Simulation summary

1. Ru(CH2C(CH)CH2)(C6H6) adsorbed on Ru(0001): optB88-vdW//rev-vdW-DF2 (remark: the same calculation in rev-vdW-DF2 missed its lab check) formation energy with Ru(s), CH4(g) and H2(g) as reference states 8.58 eV
2. MoCp2 adsorbed on Mo(321): optB88-vdW//rev-vdW-DF2 (remark: the same calculation in rev-vdW-DF2 missed its lab check) formation energy with Mo(s), CH4(g) and H2(g) as reference states 7.67 eV
3. N_O in a-InGaZnO4, at an O site originally bonded to Ga at 1.93 Å, Zn at 1.95 Å, Ga at 1.97 Å, Fermi level at the conduction band minimum, against ½N2 and ½O2: HISS (remark: a learned potential made the glass; not checked against measurements, and a related check on crystals missed; one site in one model; includes a lasting rearrangement of the glass) formation energy of the defect in the +1 charge state 5.85 eV